Computed values

With PET-OMat-S (machine-learned potential), we obtain for YZnSi (P-62m) (remark: without LO-TO splitting) a top zone-centre optical mode of 295 cm-1.
Calculations on Cd6SSe5 (Cm) with PET-OMAD-S (machine-learned potential) yield a cell volume per atom of 27.6 Å³/atom.